{"formula": "NbRuPt2", "sg": "P4/mmm, #123", "case": "Cu on the Pt site, 6.25% Cu", "xc": "DFT-LDA", "DOS near EF (about ±0.4 eV) [states/eV per atom]": 0.565}
{"formula": "Mo12CoIr3", "sg": "Fm-3, #202", "xc": "r²SCAN", "DOS near EF (about ±0.4 eV) [states/eV per atom]": 0.952, "spin polarization near the Fermi level [%]": -7.75, "largest on-site spin moment [μB]": 1.848, "mixing enthalpy with respect to Pm-3n Mo3Ir and Pm-3n Mo3Co [meV/atom]": -4.698}